{"formula": "ZrTm₂S₅", "sg": "Pnma", "case": "(001)-oriented surface, against: TiO2", "xc": "band alignment in G0W0 (on r2SCAN's bands)", "remark": "4f levels left out", "E_vac − E_VBM at the G0W0 level [eV]": 7.09, "depth of the G0W0 quasiparticle conduction band edge below the vacuum level [eV]": 4.71, "G0W0 conduction band offset at the most stable surface relative to rutile TiO₂ [eV]": 0.06, "hole barrier height Φ_h from rutile-phase TiO₂ (G0W0) [eV]": -1.07, "lower of the G0W0 electron and hole injection barriers from rutile TiO₂ [eV]": -1.07}